Crystal, Space group, Case, Method, Remark, Result, expt.
TiVO₄, P2₁/c, "ε_biax = +1.5% in the (001) plane, all other strains zero", DFT-LDA, -, maximum site-projected spin moment 0.828 μ_B; E_strained − E_unstrained 6.883 meV per atom; half-trace of the in-plane stress tensor (compression negative) 7.855 GPa, -
Ba₂LaFeO₆, Fm3̄m, -, MS2, -, maximum site-projected spin moment 2.424 μ_B, -
Mn₃P₂O₈, P2₁/c, -, r2SCAN meta-GGA, -, maximum site-projected spin moment 4.590 μ_B, -
Gd3Ir4Cd8, Fm-3m, -, PBE+U, -, maximum site-projected spin moment 6.950 μ_B, -
Pb₄Hf₂V₂O₁₃, Imm2, -, PBE+U, -, maximum site-projected spin moment 0.000 μ_B, -
Mg2ScNi, P63cm, -, DFT (PBE), -, maximum site-projected spin moment 0.000 μ_B, -
PbRuS₄, Cmmm, -, DFT (PBE), doubtful, maximum site-projected spin moment 0.361 μ_B, -
Co₅C₈, F4̄3m, -, DFT (PBEsol), -, maximum site-projected spin moment 0.212 μ_B, -
manganous bromide, C2/m, under 1.5 GPa, rev-vdW-DF2, -, maximum site-projected spin moment 4.350 μ_B, "MnBr2 (trigonal, P-3m1) at ambient pressure: ordered moment 5 μB (for Mn, 1.35 K)"
CrMnP₂S₆, C2, +1.5% (001) biaxial strain, rev-vdW-DF2, -, maximum site-projected spin moment 3.965 μ_B; E_strained − E_unstrained 3.748 meV per atom; half-trace of the in-plane stress tensor (compression negative) 2.203 GPa, -
rhombohedral BiFeO3, R3c, at 20 GPa, PBEsol+U, -, maximum site-projected spin moment 3.964 μ_B, "BiFeO3 (perovskite, R3c) at ambient pressure: ordered moment 3.7 μB (for Fe, neutron diffraction)"
AgVF6, P42nm, -, PBE+U, -, maximum site-projected spin moment 0.000 μ_B, -
SbFeO₃, R3c, "ε_biax = +1% in the (0001) plane, all other strains zero", DFT (PBEsol), -, maximum site-projected spin moment 3.462 μ_B; E_strained − E_unstrained 1.778 meV per atom; half-trace of the in-plane stress tensor (compression negative) 2.368 GPa, -
Ca₂Cr₂O₅, Pbam, -1% (001) biaxial strain, DFT (PBEsol), not the ground state, maximum site-projected spin moment 2.156 μ_B; E_strained − E_unstrained 1.215 meV per atom; half-trace of the in-plane stress tensor (compression negative) -1.642 GPa, -
NiCrO4, Cmcm, +1.6% biaxial strain in the (001) plane, PBE0, -, maximum site-projected spin moment 1.616 μ_B, -
CaMnF₄, I4/mcm, +1.2% (001) biaxial strain, PBEsol+U, -, maximum site-projected spin moment 4.737 μ_B, -
ilmenite-type NiMnO₃, -, -, DFT-LDA, -, maximum site-projected spin moment 2.262 μ_B, "ordered moment 2.2 μB (for Mn, neutron diffraction)"
MnZnS₂, Cm, "ε_biax = +1% in the (001) plane, all other strains zero", r2SCAN+rVV10, -, maximum site-projected spin moment 4.116 μ_B, -
MnPTe₃, C2, -, LDA+U, -, maximum site-projected spin moment 3.910 μ_B, -
CaCr₄S₈, R3̄m, ferromagnetically ordered, r2SCAN meta-GGA, -, maximum site-projected spin moment 2.832 μ_B, -
Sc₂Zr₂Ni₄Si₇, I4/mmm, -, DFT (PBE), -, maximum site-projected spin moment 0.000 μ_B, -
MnGaS₂I, P2/m, -, PBE+U, -, maximum site-projected spin moment 4.489 μ_B, -
Mn3NiAs2O9, C2, -, r2SCAN meta-GGA, -, maximum site-projected spin moment 4.530 μ_B, -
CdMnTi₂O₆, R3, "ε_biax = +1.5% in the (0001) plane, all other strains zero", DFT-LDA, -, maximum site-projected spin moment 4.661 μ_B, -